First-principles data

With ωB97M-V//PBE0-D3(BJ) in PySCF, we obtain for the gas-phase reaction Pd(acac)2 → Pd(acac) + acac (acac: acetylacetonato) (remark: not checked against measurements; unsure, as CCSD(T) disagrees) a bond strength as the dissociation enthalpy at T = 298 K of 323.8 kJ/mol.
Calculations on the gas-phase reaction SiMe(NH2)3 → SiMe(NH2)2 + NH2 with PBE0-D3(BJ) (remark: not checked against measurements) yield a bond strength as the dissociation enthalpy at T = 298 K of 447.3 kJ/mol and a molar reaction entropy Δ_rS_m at 298 K and 1 bar of 182 J/(mol K).